Crystal  Symmetry  Functional  V/N [Å³/atom]
tetragonal W2Cu  I4/mcm  r²SCAN  14.4
rhombohedral K8H3O  R-3m  r2SCAN+rVV10  35.1
rhombohedral Sn2PBr  R-3m  r2SCAN+rVV10  26.9
hexagonal AuMoN2  P6_3/mmc  GGA-PBEsol  11.8
monoclinic tribarium tungstate  P2_1/c  r²SCAN  17.0
orthorhombic CaSi2Se5  Cmce  HSEsol  27.8
KTP-type KSnO(AsO4)  -  r²SCAN  15.6
tetragonal ordered Hg0.5Zn0.5Br2  I-4  r2SCAN+rVV10  30.7